First-principles data

XeF3 (space group P21/c, monoclinic)
functional: r²SCAN+D3(BJ)
computed min. direct gap: 3.620 eV